Computed values

r²SCAN predicts that CaF2-type nickel disilicide has an electronic DOS g(E_F) of 0.270 states/eV per atom and a mean Fermi speed of 6.674 10⁵ m/s.
PBE+D3(BJ) gives CuZnAlP2 (Pmmm) an electronic DOS g(E_F) of 0.396 states/eV per atom.